Computed values

PBEsol predicts that the (100) surface of rutile TiO2 (space group P42/mnm) (6.9 Å film) has a surface energy of 0.94 J/m2. When TiO2 (rutile, P42/mnm) is measured, the mean surface energy is 2.2 J/m² (surface enthalpy).
PET-OMat-S (machine-learned potential) gives the (110) facet of cubic ZnRhIrGe (space group F$\bar{4}$3m) (8.6 Å thick film) a surface energy of 1.03 J/m2.
PET-OMat-S (machine-learned potential) gives the (11$\bar{2}$0) facet of hexagonal ZnCo (space group P$\bar{6}$m2) (7.7 Å thick film) a surface energy of 1.41 J/m2.
rVV10 predicts that the (110) facet of orthorhombic AlCu$_{2}$Co$_{2}$ (space group Imm2) (4.1 Å thick film) (remark: doubtful: it includes the strain energy of another functional's geometry) has a surface energy of 1.61 J/m2.